We ran r²SCAN on a Zn atom (neighbours O at 1.90, 1.99 and 2.00 Å; H at 1.68 Å; nearest metal Zn at 2.56 Å; 1.68 Å from the defect) at interstitial H (charge -1; as H on metal; nearest metals Zn at 1.7 Å, Zn at 1.7 Å, Zn at 2.6 Å, Ga at 2.7 Å and Zn at 2.7 Å) in amorphous GaZnO_x (Ga/Zn = 1/2) (remark: not checked against measurements; a learned potential made the glass; usually not the lowest form at this charge; without the cell's charged background, about 0.2 eV higher per unit of positive charge; with the core hole its sign may differ) and found that its initial-state Zn 1s core-level shift (CLS) from the mean Zn binding energy in the defect-free film is 0.30 eV and its defect-induced initial-state shift in the Zn 1s binding energy of the same atom is -0.14 eV.
When a Zn atom (bonded to 4 O; 3.74 Å from the defect) at an O vacancy with one H 4.0 Å away (charge -1; as H on metal; the missing O was bonded to 2 Ga and 2 Zn; the metals nearest to the vacant site are Ga at 1.3 Å, Zn at 1.8 Å, Zn at 2.1 Å, Zn at 3.2 Å and Zn at 3.4 Å) in amorphous Ga-Zn oxide (Ga:Zn = 1:1) is calculated with r²SCAN (remark: not checked against measurements; a learned potential made the glass; metals trap two of the electrons; without the cell's charged background, about 0.2 eV higher per unit of positive charge; with the core hole its sign may differ), the initial-state Zn 1s core-level shift (CLS) from the mean Zn binding energy in the defect-free film is -0.06 eV and the defect-induced initial-state shift in the Zn 1s binding energy of the same atom is -0.03 eV.